Computed values

crystal & symmetry & case & theory & remark & result & experimental value \\
\hline
GeBi4Te7 & P-3m1 & -0.5% axial strain in the [0001] direction & rev-vdW-DF2 & - & mean transverse strain 0.128 % & - \\
anti-CdI2-type tantalum hemicarbide & - & under an applied pressure of 15 GPa & DFT (PBE) & - & lattice constant a 3.069 Å; lattice constant c 4.880 Å; density 15.59 g/cm³; mean distance to the nearest neighbour 2.167 Å; shortest distance from Ta to its first shell of neighbours 2.167 Å; longest distance from Ta to its first shell of neighbours 2.167 Å & Ta2C (Mo2C type, pseudohexagonal, P-3m1) at ambient pressure: a = 3.104, c = 4.941 Å; Ta2C (P-3m1) at ambient pressure: density = 15.1 g/cm³ (298 K) \\
Cu2Al3 & P-3m1 & ε_biax = -1.6% in the (0001) plane & r2SCAN meta-GGA & without LO-TO splitting & top optical phonon 360 cm⁻¹ & - \\
LiBaGaF6 & P-31c & +1% uniaxial strain along [0001], other dimensions held & HSE06@PBE & - & computed smallest direct gap 8.359 eV & - \\